{"compound": "Nb3Si2", "space_group": "P4/mbm", "method": "r2SCAN", "lattice constant a [Å]": 6.728, "lattice parameter c [Å]": 3.509}
{"compound": "VNi3", "system": "(10-10)-oriented film, about 8 Å thick, with palladium in place of the outermost nickel", "method": "PBEsol", "near-Fermi-level density of states (DOS, window half-width ≈ 0.2 eV) [states/eV per atom]": 0.770}
{"compound": "hexagonal Ge2Bi2Te5", "space_group": "P-3m1", "system": "neutral Li interstitial defect, 36 atoms/cell", "method": "HSE06", "calculated HOMO-LUMO gap [eV]": 0.000}
{"compound": "CaNiCu4", "space_group": "P-6m2", "method": "PET-OMat-S (machine-learned potential)", "E_f [eV atom⁻¹]": -0.14}
{"compound": "TaVO5", "space_group": "Pnma", "system": "Pb at the vanadium position, 1 out of 4", "method": "MS-PBEl", "calculated HOMO-LUMO gap [eV]": 0.982}
{"compound": "TiS2", "space_group": "C2/m", "system": "sheet, 4 layers", "method": "r2SCAN-L", "valence band maximum below the vacuum level [eV]": 5.92}
{"compound": "Ga2S5", "space_group": "C2/m", "method": "LDA", "calculated bandgap [eV]": 1.18}
{"compound": "KNO2", "space_group": "P21/c", "system": "(010) surface, 9.5 Å slab", "method": "LDA", "CBM depth below vacuum [eV]": 3.03}
{"compound": "TiNiAl2", "system": "(001) film, about 12 Å thick (on the ordered crystal's own axes), with Ag for the outermost Al", "method": "HSE06", "work function φ [eV]": 4.12}
{"compound": "In3Ga4P3As4", "space_group": "R3m", "system": "Ge at the In position (next to 4 As), 1 out of 9", "method": "LDA", "remark": "doubtful: it includes the strain energy of another functional's geometry", "ΔE_sub [eV]": 0.61}
{"compound": "RbMgAgTe2", "space_group": "I-4m2", "system": "(100) surface, 9.0 Å slab", "method": "HISS+SOC", "remark": "doubtful: the cells may differ in a second way, such as a distortion that only some of them made, so their differences needn't come from the stated change", "calculated minimum direct energy gap [eV]": 2.348}
{"compound": "Nb4C2SiGe", "space_group": "P-6m2", "method": "PBEsol", "cell volume per atom [Å³/atom]": 13.9}
{"compound": "Ge2SbS3", "space_group": "P-1", "system": "Se substituting for Sb, 1 in 6", "method": "mBEEF", "remark": "doubtful: it includes the strain energy of another functional's geometry", "ΔE_sub [eV]": 0.72}
{"compound": "In8GaSn6", "space_group": "R-3", "system": "(0001) surface, 12.7 Å slab", "method": "HISS", "calculated bandgap [eV]": 0.00}
{"compound": "Sr2AuBiO6", "space_group": "C2/m", "system": "Pb at the Sr position, 1 out of 10", "method": "PET-OMat-S (machine-learned potential)", "ΔE_sub [eV]": 3.91}
{"compound": "HgB2C8N8", "space_group": "P-3m1", "method": "r2SCAN+D3(BJ)", "E_f [eV atom⁻¹]": 0.32}
{"compound": "Ta3Al2C", "space_group": "P4132", "method": "HSE06", "E_f [eV atom⁻¹]": -0.58}
{"compound": "Pt2ZnGa2", "space_group": "P4/mbm", "system": "(100) surface, 6.9 Å slab", "method": "r2SCAN", "surface energy [J m-2]": 1.49}
{"compound": "AgBi2Se3Cl", "space_group": "P21/m", "system": "(010) surface, 4.1 Å slab", "method": "r2SCAN", "CBM depth below vacuum [eV]": 3.91}
{"compound": "Hf2VS6", "space_group": "R-3", "method": "rVV10", "near-Fermi-level density of states (DOS, window half-width ≈ 0.2 eV) [states/eV per atom]": 0.520, "spin polarization around the Fermi energy [%]": 96.59, "largest atomic spin magnetic moment [μB]": 1.069}
{"compound": "CaPt4Ge2", "space_group": "P42/mnm", "method": "HSE06", "near-Fermi-level density of states (DOS, window half-width ≈ 0.4 eV) [states/eV per atom]": 0.343}
{"compound": "BeZnS2", "space_group": "Pmn21", "system": "(010) surface, 7.2 Å slab", "method": "r2SCAN", "CBM depth below vacuum [eV]": 2.69}
{"compound": "Cs2RbMnO4", "space_group": "Imm2", "system": "(100) surface, 9.4 Å slab", "method": "MACE-MPA-0 (machine-learned potential)", "surface energy [J m-2]": 0.36}
{"compound": "Zr2MoSi6", "space_group": "C222", "system": "(001) surface, 20.0 Å slab", "method": "r2SCAN", "near-Fermi-level density of states (DOS, window half-width ≈ 0.2 eV) [states/eV per atom]": 0.365}
{"compound": "Cu4Ag2PdIn3Sn2", "space_group": "Pm", "method": "r2SCAN", "near-Fermi-level density of states (DOS, window half-width ≈ 0.4 eV) [states/eV per atom]": 0.350}
{"compound": "H2Cu3O2F4", "space_group": "P21/c", "system": "S at the O position, 1 out of 8", "method": "r2SCAN+rVV10", "remark": "not the ground state", "total spin magnetic moment of the cell [μB]": 12, "largest atomic spin magnetic moment [μB]": 0.762}
{"compound": "Zn5S3Se2", "space_group": "Imm2", "system": "(100) surface, 5.8 Å film", "method": "PET-MAD-S 1.6 (machine-learned potential)", "surface energy [J m-2]": 0.52}
{"compound": "TiW2AgAl5", "space_group": "Fmm2", "system": "(010) surface, 6.7 Å film", "method": "WC", "work function φ [eV]": 4.26}
{"compound": "MgCu5", "space_group": "C2/m", "system": "(100) surface, 3.9 Å film", "method": "HSE06", "remark": "doubtful: it includes the strain energy of another functional's geometry", "surface energy [J m-2]": 1.51}
{"compound": "PuCoC2", "space_group": "Amm2", "system": "(010) surface, 6.7 Å slab", "method": "PBEsol", "remark": "doubtful", "surface energy [J m-2]": 2.58}
{"compound": "TaNb3Mo", "space_group": "P-1", "system": "(100) surface, 10.3 Å slab", "method": "optB88-vdW", "work function φ [eV]": 4.01}
{"compound": "LaAlGeO5", "space_group": "C2/c", "method": "HSE06", "calculated widest band gap in the vicinity of the Fermi level [eV]": 5.491, "calculated HOMO-LUMO gap [eV]": 5.491}